- SbAs2P9 in P1: DFT (LDA) (remark: doubtful: it includes the strain energy of another functional's geometry) energy of mixing from AsP3 and SbP3 in the Pm structure 4.719 meV/atom